Task: estimate the DFT (PBEsol) result for C₅Si₃ (Cm, No. 8).
Answer: lowest optical-branch frequency at the BZ center (negative for an imaginary mode) 267.4 cm-1

Q: What does DFT (PBEsol) give for In2AlGa3Sb6 (P1)?
A: The G_H is 26.34 GPa, the Hill-averaged Young's modulus is 66.86 GPa, the Poisson's ratio (Hill) is 0.269, the hardness (Vickers, empirical estimate) is 3.977 GPa, the longitudinal wave speed c_L in a polycrystal is 3.922 km s⁻¹ and the v_t (polycrystal) is 2.204 km s⁻¹.